Simulation summary

Si(100)-(2×1), with one H on each dimer atom, etch step (*Si)2(*SiH)Si(OCH3) + HF(g) → (*Si)2SiF(OCH3) + *SiH2 (HF breaking the Si-Si dimer bond), 1.18 nm² cell by transition-state theory on RPBE//r²SCAN+rVV10 (remark: r2SCAN+rVV10 missed its lab check on barriers) => log10 reaction rate (s⁻¹ per free site, from gas, 1 Torr, 25 °C) -19.6, log10 reaction rate (s⁻¹ per free site, from gas, 1 Torr, 250 °C) -9.9, log10 reaction rate (s⁻¹ per free site, from gas, 1 Torr, 600 °C) -4.6, log10 of the rate constant in s⁻¹ for reaction from the adsorbed state at 25 °C -12.3
an extra Tl atom in amorphous SiO2, mean over cells' lowest sites by PBEsol on r²SCAN geometries (remark: not checked against measurements; a learned potential made the glass; a charge between them is left out, as it didn't stay on the guest; inside a band) => (3+/1+) CTL above the VBM -1.46 eV
P21/c monoclinic phase of Hf₀.₅Zr₀.₅O₂ with Al dopants on 12.5% of cation sites and Ta co-dopants on 12.5%, 0 GPa, Hf₁₂Zr₁₂Al₄Ta₄O₆₄ quasirandom supercell, single configuration by hybrid DFT (HSE06) (remark: not checked against measurements) => calculated energy gap (counting any defect levels) 5.1 eV
hydroxylated wurtzite ZnO(0001) (5.6 bridging OH/nm²), O atom (in C2F3O2; bonded to C, and to Zn of the surface; one of 2 alike) of the adsorbed product of the step OH* + CF3COOH → O2CCF3* + H2O, surface concentration Γ = 0.92 nm⁻² by r²SCAN on r²SCAN+rVV10 geometries (remark: the slab has an unscreened polarization field; the product may have lower forms) => ground-state Bader charge of O -1.23 e, Bader charge on O in the core-hole state, including the charge of the hole -0.72 e, change in adsorbate Bader electron population from the ground state to the core-hole state (overestimates electron transfer) 0.18, peak-to-peak variation of the initial-state oxygen 1s shift among like atoms 0.06 eV
gaseous SiMe2Ph⁺, singlet, cation of: dimethyl(phenyl)silicon by ωB97X-D3(BJ) => net Hirshfeld charge on the Si atom 0.65 e, sum of Hirshfeld atomic charges within each CH3 ligand 0.07 e, Hirshfeld charge on the phenyl ligand 0.21 e
bare anatase TiO₂(101) after chlorine-for-oxygen substitution (3.4 O nm⁻² replaced, Cl:O exchange ratio 2:1), 1.16 nm² surface cell by r²SCAN+rVV10 => mean Bader charge of added Cl bonded to 2 Ti -0.58 e, mean Cl-Ti bond distance for added Cl coordinated to 2 Ti 2.433 Å
HF attack on a Ge(OH)₃-OGeH₃ cluster representing GeO₂ with Ge–O bond rupture in aqueous medium, 1 M etchant, 3 more waters treated explicitly, associative channel by ωB97M-V/C-PCM//B3LYP-D4 (remark: this method missed its lab check) => G(reactant complex) − G(separated reactants) at 25 °C 23.9 kJ mol⁻¹, relative Gibbs free energy of TS1 (Ge-F bond forming and 2 H transfers, 25 °C, separated reactants set to zero) 49.4 kJ mol⁻¹, Gibbs free energy of the first intermediate (adduct) relative to the separated reactants at 25 °C 14.8 kJ mol⁻¹, ΔG(separated reactants → adduct Int2) at 25 °C 0.9 kJ mol⁻¹, free energy at 25 °C of the third activated complex (cleavage of the Ge-O bond) with the separated reactants taken as zero 21.9 kJ mol⁻¹, Gibbs free energy of the product complex relative to the separated reactants at 25 °C 19.7 kJ mol⁻¹
Cl substituting for Co at the coincidence interface of Si-terminated CoSi2(111) with Ti(0001), A = 0.86 nm² per solute, coincidence lattice of 7:12 surface meshes, azimuthal rotation 10.9°, Ti strained by -2.2% and -2.2% by DFT (r2SCAN) (remark: not checked against measurements; an idealized interface, with no sites tried inside the Ti; the partner has distorted; the fracture surfaces are metastable; a lower, rearranged form isn't counted; the host has moments that may be an artifact; the interface was relaxed in a higher electronic state; the conductor would break within itself first) => surface segregation energy of a substitutional solute from bulk CoSi₂ onto the CoSi₂ fracture surface (< 0 when bound) -4.04 eV